Calculated properties

| crystal | space group | case | measured | functional | remark | result |
|---|---|---|---|---|---|---|
| ordered In0.25Al0.75N | Cm | point defect Pd_{Al} | - | the study of a defect (r²SCAN, against HSE06's band edges) | - | energy of formation of the defect with the Fermi energy at the gap centre, in the growth limit that favours it 5.25 eV |
| calcium palladium antimonide Ca2Pd6Sb | R-3m | (0001) surface | - | r2SCAN | - | work function Φ 4.19 eV |
| strontium lutetium oxide SrLu2O4 | Pnma | - | - | r2SCAN | - | cell volume per atom 13.9 Å^3/atom |
| calcium manganese fluoride Ca4MnF10 | I4/m | - | - | r²SCAN+U | - | E_f -3.98 eV atom⁻¹ |
| TiSn7O16 | Immm | - | - | HSE06 | - | calculated fundamental gap including spin–orbit effects 3.39 eV |
| Y3ZnN | Pnma | neutral N vacancy | - | r2SCAN | - | net magnetic moment of the vacancy supercell relative to the pristine supercell 0.00 μB |
| Sc-In compound ScIn2 | Cmmm | - | - | r2SCAN | - | elastic shear modulus 41 GPa; Young's modulus 102 GPa |
| molybdenum manganese boride Mo3MnB4 | Pmm2 | (111) surface, slab: large | - | RPBE | - | energy of hydrogen adsorption with the revised Perdew–Burke–Ernzerhof (RPBE) functional -0.344 eV |
| A-type Sm2O3 | - | - | Sm2O3 (phase not stated): band gap = 5.0 eV | r2SCAN | 4f levels left out | calculated band gap 4.39 eV |
| Fe4Ni15As | C2/m | - | - | r2SCAN | - | cell volume per atom 10.9 Å^3/atom |
| lanthanum nickel oxide La18Ni12O41 | Cm | point defect C_{i} | - | r²SCAN+U | may include the filling of a band | E_bind (single C interstitial) -1.54 eV |
| chalcopyrite InAgS2 | - | - | band gap = 1.87 eV (chalcopyrite, direct) | HSE06 | - | calculated smallest direct gap 1.47 eV |
| Al2SbP | I-42d | interstitial Cu | - | r²SCAN, against HSE06's band edges | - | donor level below the CBM 0.21 eV; acceptor transition level relative to the valence band maximum 1.71 eV; energy separation between the deepest defect level and the nearest band edge 0.21 eV |
| strontium bismuth nitride Sr3BiN | Pm-3m | neutral point defect V_{N} | - | r2SCAN | - | net magnetic moment of the vacancy supercell relative to the pristine supercell 0.00 μB |
| Cu-Hf-In compound Cu2HfIn | P63/mmc | - | - | r2SCAN | - | calculated band gap 0.00 eV |
| YMg4Pd2 | P42/mnm | - | - | r2SCAN | - | E_f -0.49 eV atom⁻¹ |
| lanthanum copper selenide LaCu3Se3 | P-31m | - | - | r2SCAN | - | B_0 67 GPa |
| Ga2TeSe | P-6m2 | - | - | r²SCAN+rVV10 | - | elastic shear modulus 19 GPa; Young's modulus 46 GPa |
| La3NI3 | P21/m | - | - | r²SCAN+rVV10 | - | B_0 36 GPa |
| Sc3AsTe2 (10-1) | C2/m | - | - | r2SCAN | on (10−1), O next to Sc, H to As and Sc | r²SCAN barrier height ΔE‡ for dissociating adsorbed H2O 0.85 eV; energy of the H2O dissociation transition state with the r2SCAN functional -0.006 eV |
| Sn8Tl8SbP7S32 | P1 | - | - | HSEsol | - | net spin moment 0.00 Bohr magnetons per atom |
| ordered Hf0.5Zr0.5O2 | P-4m2 | - | - | HSE06 | - | calculated smallest direct gap 6.04 eV |
| ZrTi2Ge | P42/n | (100) surface | - | r2SCAN | - | E_surf 1.88 J/m^2 |
| ordered HfSe1.5S1.5 | Pm | - | - | optB88-vdW | - | calculated smallest direct gap 0.64 eV |